DFT results

Q: What does r²SCAN give for a dilute Pd impurity in β-Ta (space group P4_2/mnm)?
A: The Ta-site substitutional solution enthalpy of Pd is -0.81 eV, the solution energy of Pd on the Ta site at saturation is -0.02 eV and the relaxation volume of Pd on the Ta site is -5.0 Å3.